First-principles data

According to PBEsol, ZnO (-2.25% biaxial strain in the (0001) plane, other dimensions held) has a m_e* of 0.14 mₑ. When unstrained ZnO (P63mc) is measured, the electron mass is 0.27 m_e (mean value).

According to PBEsol, KBa3 (space group Fm-3m) has a formation energy per atom of 0.1 eV/atom.

At the PBEsol level, CsCl-type AuZn (+1.6% biaxial strain in the (001) plane, other dimensions held) shows a density of states within about 0.2 eV of the Fermi energy of 0.235 states/eV per atom, a mean magnitude of the group velocity on the Fermi surface of 14.78 10⁵ m/s, a Drude ħω_p (rms average over x, y and z) of 9.394 eV, a basal-plane Drude plasma energy ħω_p of 9.392 eV, a bare c-axis plasma frequency ω_p,c of 9.397 eV and a ⟨ρλ⟩ (orientational average) of 8.263 10⁻¹⁶ Ω m².

According to optB88-vdW, LiScS2 (space group R-3m) (at 8 GPa) has a m_e* of 0.47 mₑ.